First-principles data

We ran r2SCAN on La6Ga11TaO28 (space group C2) and found that its average La Bader charge is 2.24 e, its average Ga Bader charge is 1.93 e, its average Ta Bader charge is 3.02 e and its average O Bader charge is -1.35 e.
When cubic SnIrRhMg (space group F-43m) is calculated with r2SCAN, the average Mg Bader charge is 1.63 e, the average Rh Bader charge is -0.88 e, the average Ir Bader charge is -1.50 e and the average Sn Bader charge is 0.75 e.
When tetragonal InIr2U2 (space group P4/mbm) is calculated with r2SCAN, the average U Bader charge is 1.48 e, the average Ir Bader charge is -1.47 e and the average In Bader charge is -0.02 e.
When monoclinic AuLa2Ge3 (space group C2/m) is calculated with r2SCAN, the average La Bader charge is 1.53 e, the average Au Bader charge is -1.21 e and the average Ge Bader charge is -0.62 e.
We ran r2SCAN on orthorhombic BaGe2O2N2 (space group Pbcn) and found that its average Ba Bader charge is 1.62 e, its average Ge Bader charge is 2.22 e, its average O Bader charge is -1.36 e and its average N Bader charge is -1.67 e.
When tetragonal Cu2AgSbS4 (space group I-42m) is calculated with r2SCAN, the average Ag Bader charge is 0.43 e, the average Cu Bader charge is 0.57 e, the average Sb Bader charge is 1.49 e and the average S Bader charge is -0.76 e.
We ran r2SCAN on Ti3PN (space group Cmcm) and found that its average Ti Bader charge is 1.29 e, its average P Bader charge is -1.98 e and its average N Bader charge is -1.89 e.
When ErFe4Ge2 (space group Pnnm) is calculated with r2SCAN, the average Er Bader charge is 1.59 e, the average Fe Bader charge is 0.03 e and the average Ge Bader charge is -0.86 e.